Formula, Space group, Theory, Result
AuRhTa2, "P4/nmm, no. 129", r²SCAN, shear modulus 49 GPa; Young's modulus 137 GPa
RuCoYCaSi2, "P-4m2, no. 115", r²SCAN, formation energy -0.7 eV per atom
Sr4Sb2O, Pnma, HSE06 with spin-orbit coupling, excess of the least direct gap over the band gap by HSE06 with spin-orbit coupling 0.00 eV; narrowing of HSE06's band gap by spin-orbit coupling 0.14 eV
In2SeS, Pmn21, r2SCAN+rVV10, volume 25 Å³ per atom
Sn4PtIr3, "Pmn21, no. 31", LDA, density 13.62 g/cm³; energy above competing phases 4 meV/atom; states at Fermi level 0.40 per eV per atom
Ca4GdO4N, I4/m, r²SCAN, volume 14 Å³ per atom
RbSc3O5, Cmcm, r²SCAN, bulk modulus 88 GPa
ScSmS3, "Pnma, no. 62", "the study of doping limits (r2SCAN, against HSE06's band edges)", p-type doping limit above the valence-band top -0.20 eV; n-type doping limit below the conduction-band bottom 0.11 eV; higher doping limit 0.11 eV